Computed values

DFT-PBE predicts that the hafnium titanium nitride HfTi4N5 (#166) (+1.5% [11-20] uniaxial strain) has a D(E) averaged from about 0.2 eV below to about 0.2 eV above E_F of 0.418 states/eV per atom, a total energy per atom referenced to zero strain of 2.814 meV/atom and a uniaxial stress σ (positive in tension) of 6.038 GPa.
DFT-PBEsol gives VIrSi2 (Pmc21) (remark: doubtful: the average over energy may be far from the value at the Fermi level itself, and can even change the other way) a D(E) averaged from about 0.2 eV below to about 0.2 eV above E_F of 0.494 states/eV per atom.
DFT-PBE predicts that Ni2InSn intermetallic (#225) (ε_biax = -2% in the (001) plane) has a D(E) averaged from about 0.2 eV below to about 0.2 eV above E_F of 0.336 states/eV per atom, an average band velocity magnitude at E_F of 7.664 10⁵ m/s and a total energy per atom referenced to zero strain of 5.162 meV/atom.
rSCAN gives NiAs-type IrSn (P63/mmc) a D(E) averaged from about 0.2 eV below to about 0.2 eV above E_F of 0.379 states/eV per atom and an average band velocity magnitude at E_F of 8.073 10⁵ m/s.